Calculated properties

Formula  Symmetry  System  Theory  E_f [eV/atom]
GaSnSbSe5  P2_1/m, no. 11  -  r2SCAN+rVV10  -0.46
Mg3W5Ag2  P4/nmm, no. 129  -  r²SCAN  -0.04
MgMnF6  R-3, no. 148  -  r²SCAN  -3.13
ordered GeSe0.5S0.5  Pm, no. 6  -  r2SCAN+rVV10  -0.21
FeNiAs  P4/nmm, no. 129  -  GGA-PBEsol  -0.20
Y2Pt5Bi  P-3m1, no. 164  -  r²SCAN  -0.84
MoSbO5  Pc, no. 7  -  r2SCAN+rVV10  -1.85
TiIrF5  R-3  no spin  r2SCAN+U  -2.71
Hf8CrB18  R-3m  -  r²SCAN  -0.96
Cu2PtRuO5  P-1, no. 2  -  r²SCAN  -0.82
Ti4V7Al  P-3m1, no. 164  -  r²SCAN  -0.14
Cr2RuSb6  P21/c  -  r2SCAN+rVV10  -0.14
AgAuSe  C2/m, no. 12  -  r²SCAN  -0.12
Bi2CrS4  C2/m, no. 12  -  r2SCAN+rVV10  -0.61
NiGe6  P-3m1, no. 164  -  r²SCAN  -0.03
AgBi2GaO5  P-1, no. 2  -  r2SCAN+rVV10  -1.33